{"formula": "K6B2As3P", "sg": "P1", "xc": "hybrid DFT (HSE06)", "remark": "doubtful: it includes the strain energy of another functional's geometry", "energy of mixing from K3BP2 and K3BAs2 in the C2/c structure [meV/atom]": 0.123}